DFT results

ordered Bi2S2.5Se0.5 (space group C2/m) / r2SCAN meta-GGA (remark: doubtful) / directionally averaged hole effective mass (harmonic mean) 0.936 m_0
Ba2TmCu3O6(101) slab (space group P4/mmm), 7.3 Å film / DFT (PBEsol) / calculated E_gap 0.0 eV
TaNiGe(010) slab (space group Pnma), 3.7 Å film / HSE06 hybrid DFT / electron work function 4.5 eV
Ga5AlN5As (space group Cm), neutral As_Ga (site 5 of 5), 36-atom cell / HSE06 hybrid DFT / density of states within about 0.4 eV of the Fermi energy 0.022 states/eV per atom
SrCaAu2Ga2(11-20) slab (space group P-3m1), 9.1 Å film / r2SCAN meta-GGA / calculated E_gap 0.0 eV
half-Heusler TiIrAs (space group F-43m) / vdW-DF3-opt1 (remark: doubtful: it includes the strain energy of another functional's geometry) / formation energy per atom -0.8 eV/atom
Pb4SnSe2Te3 (space group C2/m), I_Te (site 2 of 2), 1 in 9 / DFT-LDA (remark: doubtful: it includes the strain energy of another functional's geometry) / substitutional energy -0.3 eV
Ni2MnGa (space group I4/mmm), (100) surface, 5.6 Å film / MS0 / density of states within about 0.2 eV of the Fermi energy 0.609 states/eV per atom / electron spin polarization in an energy window around EF -21.73 % / largest on-site spin moment 4.126 Bohr magnetons
Ag2ZnSnS4 (space group I-42m), As substituting for Sn, 1 in 4 / SevenNet-l3i5 (machine-learned potential) / substitutional energy 1.4 eV
Sn4Si3Ge5 (space group P3m1), neutral Si_Sn (site 4 of 4), 36-atom cell, from the pure elements / r²SCAN+D3(BJ) (remark: doubtful: it includes the strain energy of another functional's geometry) / E_f 0.0 eV
Cs2NaLuAt6 (space group Fm-3m), neutral At vacancy, 30-atom cell / r2SCAN meta-GGA / average displacement of first-nearest-neighbor atoms away from the defect site -0.896 Å / largest displacement of a host atom 1.511 Å
LiGaMn2O6 (space group R3) / PBEsol+SOC / calculated largest Eg near the Fermi energy 0.845 eV / calculated highest occupied to lowest unoccupied eigenvalue gap 0.845 eV
Ra2Sn (space group Fm-3m) / PET-MAD-S 1.6 (machine-learned potential) / longitudinal sound speed in the polycrystalline material 2.480 km s⁻¹ / transverse wave speed cT in a polycrystalline solid 1.484 km s⁻¹ / Debye temperature from elastic constants 131.0 K
VPd11(010) slab (space group Cmmm), 11.6 Å film / r²SCAN+SOC / density of states within about 0.2 eV of the Fermi energy 1.214 states/eV per atom
ordered CdS0.5Se0.5 (space group P-1), As_Se (site 2 of 2), 1 in 9 / HSE06 hybrid DFT / calculated largest Eg near the Fermi energy 0.274 eV / calculated highest occupied to lowest unoccupied eigenvalue gap 0.000 eV
ZrNi2 (space group I4/mmm) / PBEsol+DMFT / largest persistent d-electron local moment in the paramagnet 0.071 Bohr magnetons / largest instantaneous d-shell magnetic moment 1.014 Bohr magnetons / quasiparticle mass enhancement factor m*/mb 1.274